{"formula": "InS₂Ta", "sg": "#194", "xc": "r2SCAN, from the Fermi surface", "r2SCAN mean plasma frequency ωp [eV]": 2.98}
{"formula": "Po₃Te₂", "sg": "#166", "xc": "r2SCAN, from the Fermi surface", "r2SCAN mean plasma frequency ωp [eV]": 9.39}
{"formula": "IrSc₃", "sg": "#63", "xc": "r2SCAN, from the Fermi surface", "r2SCAN mean plasma frequency ωp [eV]": 2.57}
{"formula": "Sb₂Sn₅", "sg": "#166", "xc": "r2SCAN, from the Fermi surface", "r2SCAN mean plasma frequency ωp [eV]": 8.76}
{"formula": "1T-SiTe₂", "xc": "r2SCAN, from the Fermi surface", "r2SCAN mean plasma frequency ωp [eV]": 3.54}
{"formula": "LuTe₂", "sg": "#164", "xc": "r2SCAN, from the Fermi surface", "r2SCAN mean plasma frequency ωp [eV]": 4.04}
{"formula": "As₂Te", "sg": "#164", "xc": "r2SCAN, from the Fermi surface", "r2SCAN mean plasma frequency ωp [eV]": 10.71}